Calculated properties

At the r2SCAN+rVV10 level, a free-standing (001) film of 6 cation layers cut from polar orthorhombic (Pca21) Hf0.5Zr0.5O2 (polar axis c, Hf and Zr in alternate planes, with 1 × (O²⁻ added on the positive face and O²⁻ taken off on the negative face) per 26 Å² cell, faces named by its polarization as cut) (remark: not checked against measurements; the film left that phase as it relaxed, and what it became depends on the search) shows an interlayer spacing between cation layers 1 and 2 (numbered from the positively polarized surface) of 2.639 Å, an interlayer spacing between cation layers 2 and 3 (numbered from the positively polarized surface) of 2.640 Å, an interlayer spacing between cation layers 3 and 4 (numbered from the positively polarized surface) of 2.620 Å, an interlayer spacing between cation layers 4 and 5 (numbered from the positively polarized surface) of 2.640 Å and an interlayer spacing between cation layers 5 and 6 (numbered from the positively polarized surface) of 2.638 Å.

At the r2SCAN+rVV10 level, a free-standing ZrO2 slab (parent phase: polar orthorhombic Pca21, orientation: (100), cation layers: 6) (polar c axis, 1 O adsorbed as peroxide per 26 Å² cell on each surface) (remark: not checked against measurements; it may have no barrier to the lower form; only metastable) shows an interlayer spacing between cation layers 1 and 2 (numbered from the surface, averaged over both faces) of 2.641 Å, an interlayer spacing between cation layers 2 and 3 (numbered from the surface, averaged over both faces) of 2.655 Å and an interlayer spacing between cation layers 3 and 4 (numbered from the surface, averaged over both faces) of 2.650 Å.

At the r2SCAN+rVV10 level, a free-standing (100) film of 8 cation layers cut from rutile (P42/mnm) GeO2 (bare) (remark: not checked against measurements) shows an interlayer spacing between cation layers 1 and 2 (numbered from the surface, averaged over both faces) of 2.201 Å, an interlayer spacing between cation layers 2 and 3 (numbered from the surface, averaged over both faces) of 2.206 Å, an interlayer spacing between cation layers 3 and 4 (numbered from the surface, averaged over both faces) of 2.202 Å and an interlayer spacing between cation layers 4 and 5 (numbered from the surface, averaged over both faces) of 2.200 Å.

According to r2SCAN+rVV10, a free-standing HfO2 slab (parent phase: polar orthorhombic Pca21, orientation: (101), cation layers: 8) (c-axis polarization, 36 Å² cell, 2 H2O added to each surface, 1 H⁺ relocated from the positively poled to the negatively poled surface) (remark: not checked against measurements) has an interlayer spacing between cation layers 1 and 2 (numbered from the positively polarized surface) of 1.730 Å, an interlayer spacing between cation layers 2 and 3 (numbered from the positively polarized surface) of 1.857 Å, an interlayer spacing between cation layers 3 and 4 (numbered from the positively polarized surface) of 1.795 Å, an interlayer spacing between cation layers 4 and 5 (numbered from the positively polarized surface) of 1.822 Å, an interlayer spacing between cation layers 5 and 6 (numbered from the positively polarized surface) of 1.806 Å and an interlayer spacing between cation layers 6 and 7 (numbered from the positively polarized surface) of 1.825 Å.

According to r2SCAN+rVV10, a freestanding (010)-oriented film of θ-phase Al2O3 (C2/m, 12 cation layers thick) (bare slab, Miller indices for a 11.8 × 2.9 × 5.6 Å cell) (remark: not checked against measurements) has a d_1,2 (cation layers numbered from the higher-E_vac surface) of 1.670 Å, a d_2,3 (cation layers numbered from the higher-E_vac surface) of 1.373 Å, a d_3,4 (cation layers numbered from the higher-E_vac surface) of 1.502 Å, a d_4,5 (cation layers numbered from the higher-E_vac surface) of 1.432 Å, a d_5,6 (cation layers numbered from the higher-E_vac surface) of 1.463 Å and a d_6,7 (cation layers numbered from the higher-E_vac surface) of 1.446 Å.

According to r2SCAN+rVV10, a free-standing (001) film of 6 cation layers cut from brookite (Pbca) TiO2 (indexed on a 9.2 × 5.4 × 5.1 Å cell, at -2% biaxial strain, bare) (remark: not checked against measurements) has an interlayer spacing between cation layers 1 and 2 (numbered from the surface, averaged over both faces) of 2.542 Å, an interlayer spacing between cation layers 2 and 3 (numbered from the surface, averaged over both faces) of 2.662 Å and an interlayer spacing between cation layers 3 and 4 (numbered from the surface, averaged over both faces) of 2.606 Å.

According to r2SCAN+rVV10, a wurtzite GaN (10-10) slab model (space group P63mc, 5 cation layers, no substrate) (bare surfaces) (remark: not checked against measurements) has an interlayer spacing between cation layers 1 and 2 (numbered from the surface, averaged over both faces) of 2.682 Å and an interlayer spacing between cation layers 2 and 3 (numbered from the surface, averaged over both faces) of 2.742 Å.

According to r2SCAN+rVV10, a free-standing (-201) nanosheet of β-Ga2O3 (C2/m) containing 10 layers of cations (bare slab, Miller indices for a 12.2 × 3.0 × 5.8 Å cell) (remark: not checked against measurements) has an interlayer spacing between cation layers 1 and 2 (numbered from the surface, averaged over both faces) of 1.345 Å, an interlayer spacing between cation layers 2 and 3 (numbered from the surface, averaged over both faces) of 3.029 Å, an interlayer spacing between cation layers 3 and 4 (numbered from the surface, averaged over both faces) of 1.834 Å, an interlayer spacing between cation layers 4 and 5 (numbered from the surface, averaged over both faces) of 2.851 Å and an interlayer spacing between cation layers 5 and 6 (numbered from the surface, averaged over both faces) of 1.824 Å.

At the r2SCAN+rVV10 level, a free-standing (100) film of 2 cation layers cut from body-centred tetragonal (P42/mnm) AlN (indexed on a 5.3 × 5.3 × 3.1 Å cell, bare) (remark: not checked against measurements; the film left that phase as it relaxed, and what it became depends on the search) shows an interlayer spacing between cation layers 1 and 2 (numbered from the surface, averaged over both faces) of 2.062 Å.